Computed values

crystal, case, theory, remark, result
clean platinum (111) surface, "HfCl4 adsorbed on a full inhibitor layer of butanal (bound by butanal → C4H7O* + ½ H2; 5.4 per nm²), cell footprint 1.67 nm², gas pressure set to 10 Pa", transition-state theory on optB88-vdW//r2SCAN+rVV10, "not checked against measurements; the adsorbed precursor has a lower state, perhaps behind a barrier; the reference layer relaxed to a lower form; with estimated vibrations", "log10 of the equilibrium fractional coverage by the intact molecule, ignoring reactions (250 °C) -8.6"
bare Cu(110), "HfCl4 adsorbed on a full inhibitor layer of butanethiol (bound by BuSH → C4H9S* + ½ H2; 5.6 per nm²), less one molecule per cell,, 1.08 nm² cell, gas at 10 Pa", transition-state theory on r2SCAN+rVV10, not checked against measurements; with estimated vibrations, "log10 of the equilibrium fractional coverage by the intact molecule, ignoring reactions (250 °C) -8.8"
clean ruthenium (10-10) surface, "MoO2Cl2 adsorbed on a full inhibitor layer of (dimethylamino)trimethylsilane (bound by SiMe3(NMe2) → SiC5H14N* + ½ H2; 2.2 per nm²), less one molecule per cell,, cell footprint 0.92 nm², gas pressure set to 10 Pa", transition-state theory on r2SCAN+rVV10, not checked against measurements; r2SCAN+rVV10's magnetism here may be an artefact; with estimated vibrations, "log10 of the equilibrium fractional coverage by the intact molecule, ignoring reactions (400 °C) 0.0"
a-SiO2 with a surface OH coverage of 4.1 per nm², "TiBr4 adsorbed on a full inhibitor layer of (dimethylamino)trimethylsilane (bound by SiMe3(NMe2) + H* → SiC3H9* + C2H7N; 2.8 per nm²), cell footprint 1.45 nm², gas pressure set to 10 Pa", transition-state theory on ωB97M-V//r2SCAN+rVV10, not checked against measurements; one patch of a glass that a learned potential made; the slab has a lower form; with estimated vibrations, "log10 of the equilibrium fractional coverage by the intact molecule, ignoring reactions (400 °C) -9.6"
bare RuO2(110), "HfCl4 adsorbed, 1.18 nm² cell, gas at 10 Pa", transition-state theory on r2SCAN+rVV10, r2SCAN+rVV10's magnetism here may be an artefact, "log10 of the equilibrium fractional coverage by the intact molecule, ignoring reactions (250 °C) 0.0"
β-Si3N4(0001) with 6.0 OH and 6.0 NH per nm², "MoCl5 adsorbed on a full inhibitor layer of bis(dimethylamino)dimethylsilane (bound by SiMe2(NMe2)2 + H* → SiC4H12N* + C2H7N; 2.0 per nm²), 1.50 nm² cell, gas at 10 Pa", transition-state theory on rev-vdW-DF2//r2SCAN+rVV10, not checked against measurements; the slab has a lower form; with estimated vibrations, "log10 of the equilibrium fractional coverage by the intact molecule, ignoring reactions (400 °C) -9.0"
hydroxylated rutile SnO2(110) with terminal and bridging OH at 4.7 and 4.7 per nm² respectively, "bis(ethylcyclopentadienyl)ruthenium adsorbed on a full inhibitor layer of (dimethylamino)trimethylsilane (bound by SiMe3(NMe2) + H* → SiC3H9* + C2H7N; 2.3 per nm²), less one molecule per cell,, cell footprint 1.29 nm², gas pressure set to 10 Pa", transition-state theory on optB88-vdW//r2SCAN+rVV10, not checked against measurements; sensitive to the slab's thickness; with estimated vibrations, "log10 of the equilibrium fractional coverage by the intact molecule, ignoring reactions (250 °C) -2.5"
pristine TiN(100), "tricarbonyl(trimethylenemethane)ruthenium adsorbed on a full inhibitor layer of octylphosphonic acid (bound by OctPO3H2 → PC8H18O3* + ½ H2; 5.0 per nm²), less one molecule per cell,, cell footprint 1.78 nm², gas pressure set to 10 Pa", transition-state theory on r2SCAN+rVV10, not checked against measurements; its electronic state is in doubt; with estimated vibrations, "log10 of the equilibrium fractional coverage by the intact molecule, ignoring reactions (250 °C) -9.2"
clean (001) surface of C54-TiSi2, "tetrakis(dimethylamido)hafnium adsorbed on a full inhibitor layer of acetic acid (bound by AcOH → C2H3O2* + H*; 3.2 per nm²), less one molecule per cell,, cell footprint 1.57 nm², gas pressure set to 10 Pa", transition-state theory on rev-vdW-DF2//r2SCAN+rVV10, not checked against measurements; the slab has a lower form; with estimated vibrations, "log10 of the equilibrium fractional coverage by the intact molecule, ignoring reactions (250 °C) -1.6"
"amorphous MoO3 with an OH density of 4.1 nm⁻², as a model of native Mo oxide", "bis(ethylcyclopentadienyl)ruthenium adsorbed on a full inhibitor layer of acetic acid (bound by AcOH + OH* → C2H3O2* + H2O; 4.1 per nm²), less one molecule per cell,, cell footprint 1.46 nm², gas pressure set to 10 Pa", transition-state theory on r2SCAN+rVV10, not checked against measurements; a structure isn't fully relaxed; one patch of a glass that a learned potential made; the reference layer relaxed to a lower form; with estimated vibrations, "log10 of the equilibrium fractional coverage by the intact molecule, ignoring reactions (250 °C) -7.9"
bare β-Mo2N(001), "MoO2Cl2 adsorbed, cell footprint 1.44 nm², gas pressure set to 10 Pa", transition-state theory on rev-vdW-DF2//r2SCAN+rVV10, not checked against measurements; its electronic state is in doubt; r2SCAN+rVV10's magnetism here may be an artefact; the slab has a lower form, "log10 of the equilibrium fractional coverage by the intact molecule, ignoring reactions (250 °C) 0.0"
"Ge(100)-(2×1), with one H on each dimer atom", "SiCl4 adsorbed, 1.28 nm² cell, gas at 10 Pa", transition-state theory on optB88-vdW//r2SCAN+rVV10, not checked against measurements, "log10 of the equilibrium fractional coverage by the intact molecule, ignoring reactions (250 °C) -8.3"